{"compound": "O vacancy with 2 N in place of 2 O beside it near the interface of amorphous HfO2 on amorphous In2O3", "system": "distance from interface 1 into the amorphous In2O3: 2.4 Å", "method": "HISS", "remark": "one site in one model; shallow levels aren't counted; the defect moves or rebonds away from this site; includes a wider rearrangement of the stack; a more oxidized form may be more stable", "most stable defect charge state with the Fermi energy at the amorphous In2O3 valence-band edge [e]": 6}